DFT results

compound; space group; case; functional; DOS near E_F (about ±0.2 eV) [states/eV per atom]; DOS spin polarization near E_F [%]; highest spin magnetic moment among all atomic sites [Bohr magnetons]
MoNiSi; F-43m; (110) surface, 9.9 Å film; AM05; 1.224; 37.05; 0.780